Computed values

rev-vdW-DF2 predicts that HCOO adsorbed on Ru(10-15) precovered with 1.8 PhEt per nm² (1.69 nm² cell, PhEt: ethylbenzene) (remark: this method missed its lab check on clean surfaces; the clean surface's cell may differ in width) has a shift in adsorption energy vs. the clean surface (positive if weaker) of -0.30 eV.